Task: estimate the r²SCAN+rVV10 result for rock salt GaN with Li on 12.5% of the cation sites and Zr on 25% of the cation sites (stress-free, one quasi-random Ga30Zr12Li6N48 cell).
Answer: effective coordination number of Ga 4.6, mean bond length of Ga 2.042 Å, effective coordination number of Li 5.1, mean bond length of Li 2.237 Å, effective coordination number of Zr 5.8 and mean bond length of Zr 2.200 Å

Q: What does r²SCAN+rVV10 give for cubic rocksalt (B1) GaN with magnesium and tin substituting 4.17% and 4.17% of the cations, respectively (stress-free, one quasi-random Ga44Mg2Sn2N48 cell)?
A: The effective coordination number of Ga is 6.0, the mean bond length of Ga is 2.109 Å, the effective coordination number of Sn is 6.0, the mean bond length of Sn is 2.149 Å, the effective coordination number of Mg is 6.0 and the mean bond length of Mg is 2.191 Å.

Q: What does r²SCAN+rVV10 give for GaN in the flat-layer P6_3/mmc-type hexagonal structure (planarity imposed), 16.7% of cation sites occupied by Sb (stress-free, one quasi-random Ga40Sb8N48 cell)?
A: The effective coordination number of Ga is 3.4, the mean bond length of Ga is 1.923 Å, the effective coordination number of Sb is 3.3, the mean bond length of Sb is 2.088 Å, the effective coordination number of N is 3.3 and the mean bond length of N is 1.940 Å.

Task: estimate the r²SCAN+rVV10 result for antipolar orthorhombic (Pbca) ZrO2 with Ga on 12.5% of the cation sites and compensating vacancies on 3.12% of the O sites (clamped to the polar phase's (111) plane at -2% biaxial strain, in its own lowest orientation, one quasi-random Zr28Ga4O62 cell).
Answer: effective coordination number of Ga 5.3, mean bond length of Ga 1.986 Å, effective coordination number of Zr 6.6, mean bond length of Zr 2.129 Å, effective coordination number of O 3.3 and mean bond length of O 2.109 Å

Task: estimate the r²SCAN+rVV10 result for rock salt GaN with Be on 12.5% of the cation sites and Ge on 12.5% of the cation sites (stress-free, one quasi-random Ga36Be6Ge6N48 cell).
Answer: effective coordination number of Ga 5.7, mean bond length of Ga 2.092 Å, effective coordination number of Ge 5.7, mean bond length of Ge 2.017 Å, effective coordination number of Be 3.0 and mean bond length of Be 1.707 Å